First-principles data

* clean W(110) surface, (cyclopentadienyl)trimethoxohafnium adsorbed on a full inhibitor layer of butanethiol (bound by BuSH → C4H9S* + ½ H2; 6.1 per nm²), less one molecule per cell,, in-plane cell area 1.48 nm²: r2SCAN+rVV10 (remark: not checked against measurements; the reference layer relaxed to a lower form) molecular ΔE_ads (negative for binding) -0.73 eV
* clean Cu(100) surface, reaction HfCp(NMe2)3 → Hf(C5H5)(NMe2)2* + NMe2* (HfCp(NMe2)3 = (cyclopentadienyl)tris(dimethylamido)hafnium), in-plane cell area 1.01 nm²: optB88-vdW//r2SCAN+rVV10 (remark: r2SCAN+rVV10 missed its lab check on barriers; crowded by its periodic images) transition-state energy relative to the separated reactants -0.63 eV
* amorphous HfO2 surface bearing 6.7 OH groups per nm², reaction HfCl4 → HfCl3* + Cl* at a full inhibitor layer of butyltrihydroxysilane (bound by Si(nBu)(OH)3 + OH* → SiC4H11O3* + H2O; 4.2 per nm²), less one molecule per cell,, surface cell area 1.19 nm², p = 10 Pa: transition-state theory on ωB97M-V//r2SCAN+rVV10 (remark: not checked against measurements; from a constrained structure, not a true saddle; one patch of a glass that a learned potential made; the inhibitors move aside, over an unknown barrier; the reference layer relaxed to a lower form; the top may be a constrained point on the way into the layer; with estimated vibrations) lg(k/s⁻¹) for the reaction starting from the adsorbed state, 250 °C 6.8
* bare TiN(100), reaction [C5H7O2]* + WF6 → F* + [C5H7O2]WF5* at a full inhibitor layer of acetylacetone (enol) (bound by Hacac → C5H7O2* + ½ H2; 3.4 per nm²), less one molecule per cell,, 1.78 nm² cell, gas at 10 Pa: transition-state theory on rev-vdW-DF2//r2SCAN+rVV10 (remark: not checked against measurements; from a constrained structure, not a true saddle; its electronic state is in doubt; the adsorbed precursor is ionized, so this holds only at about one per cell; with estimated vibrations) lg(k/s⁻¹) for the reaction starting from the adsorbed state, 400 °C 4.3
* clean Ru(0001) surface, reaction [C6H17N2Si]* + HfCp2Me2 → Me* + [C6H17N2Si]Hf(C5H5)2Me* (HfCp2Me2 = bis(cyclopentadienyl)dimethylhafnium) at a full inhibitor layer of bis(dimethylamino)dimethylsilane (bound by SiMe2(NMe2)2 → SiC6H17N2* + ½ H2; 1.9 per nm²), surface cell area 1.57 nm², p = 10 Pa: transition-state theory on optB88-vdW//r2SCAN+rVV10 (remark: not checked against measurements; an unconfirmed saddle; with estimated vibrations) lg(k/s⁻¹) for the reaction starting from the adsorbed state, 250 °C -9.4
* methylated amorphous SiO2 with 2.8 Si-CH3/nm² and 1.4 OH/nm² (model of SiOCH), reaction CCTBA → Co2(CO)5(C6H10)* + CO (CCTBA = dicobalt hexacarbonyl tert-butylacetylene) at a full inhibitor layer of (dimethylamino)trimethylsilane (bound by SiMe3(NMe2) + H* → SiC3H9* + C2H7N; 0.7 per nm²), surface cell area 1.45 nm², p = 10 Pa: transition-state theory on HSE06-D3(BJ)//r2SCAN+rVV10 (remark: not checked against measurements; its electronic state is in doubt; one patch of a glass that a learned potential made; the slab may have a lower form; with estimated vibrations) log10(r_net / s⁻¹) per site at 150 °C, competing reactions neglected -21.3, log10(r_net / s⁻¹) per site at 250 °C, competing reactions neglected -18.0, log10(r_net / s⁻¹) per site at 350 °C, competing reactions neglected -15.7